According to r²SCAN, Sr2Au6Zn3 (R-3c) (r2SCAN structure) has a product ρλ of resistivity and mean free path (constant mean free path, along a) of 18.4 ×10⁻¹⁶ Ω m², a product ρλ of resistivity and mean free path (constant mean free path, along c) of 16.9 ×10⁻¹⁶ Ω m² and a product ρλ of resistivity and mean free path (constant mean free path, from the conductivity's mean over directions) of 17.9 ×10⁻¹⁶ Ω m².
At the r2SCAN + spin-orbit coupling level, LuPtIn (P6̄2m, no. 189) (r2SCAN structure) shows a product ρλ of resistivity and mean free path (constant mean free path, along a) of 26.0 ×10⁻¹⁶ Ω m², a product ρλ of resistivity and mean free path (constant mean free path, along c) of 10.5 ×10⁻¹⁶ Ω m² and a product ρλ of resistivity and mean free path (constant mean free path, from the conductivity's mean over directions) of 17.4 ×10⁻¹⁶ Ω m².
According to GGA-PBEsol, YPtAl (Pnma, no. 62) (r2SCAN structure, axes b < a < c) has a product ρλ of resistivity and mean free path (constant mean free path, along a) of 16.6 ×10⁻¹⁶ Ω m², a product ρλ of resistivity and mean free path (constant mean free path, along b) of 16.2 ×10⁻¹⁶ Ω m², a product ρλ of resistivity and mean free path (constant mean free path, along c) of 26.4 ×10⁻¹⁶ Ω m² and a product ρλ of resistivity and mean free path (constant mean free path, from the conductivity's mean over directions) of 18.7 ×10⁻¹⁶ Ω m².
At the HSE level, Al₂Ti (Cmmm, no. 65) (r2SCAN structure, axes a < c < b) shows a product ρλ of resistivity and mean free path (constant mean free path, along a) of 14.9 ×10⁻¹⁶ Ω m², a product ρλ of resistivity and mean free path (constant mean free path, along b) of 19.2 ×10⁻¹⁶ Ω m², a product ρλ of resistivity and mean free path (constant mean free path, along c) of 24.3 ×10⁻¹⁶ Ω m² and a product ρλ of resistivity and mean free path (constant mean free path, from the conductivity's mean over directions) of 18.7 ×10⁻¹⁶ Ω m².